First-principles data

At the HSE06 level, a (110) slab of Na₂Mg₂SbAs in Pmma, no. 51 (slab thickness = 6.7 Å) shows a theoretical smallest direct gap of 1.214 eV.